First-principles data

Within ωB97M-V//r²SCAN+rVV10, the etch step (*N)2(*NH)Si(NH2) + HF(g) + H2O(g) → (*N)2SiF(NH2)···*NH2 + H2O(g) (HF adding across the Si-N back bond (to *NH), with H2O as the proton's relay) on β-Si3N4(0001) with 6.0 NH2 and 6.0 NH per nm² (1.50 nm² cell) (remark: not checked against measurements; a better way to the gas may need less) is found to have a desorption energy of the gaseous product of 0.67 eV.

The etch step (*O)3SiF + HF(g) + NH3(g) → (*O)2SiF2 + *OH + NH3(g) (HF breaking the Si-O back bond, with NH3 as the proton's relay) on α-cristobalite SiO2(101) with a surface NH2 density of 4.9 nm⁻² (1.63 nm² surface cell) was studied in r²SCAN+rVV10 (remark: not checked against measurements; a better way to the gas may need less; the surface is metastable, as it has a lower form), where its desorption energy of the gaseous product equals 0.45 eV.

The etch step (*Si)SiBr3 + Br(g) → *Si• + SiBr4(g) (Br• breaking the last Si-Si back bond; once the site has reacted with 2 HBr) on Si(100)-(2×1) surface with every surface dimer terminated by one H per atom (1.18 nm² surface cell) was studied in r²SCAN+rVV10 (remark: not checked against measurements; the path was followed in a higher electronic state), where its desorption energy of the gaseous product equals 0.41 eV.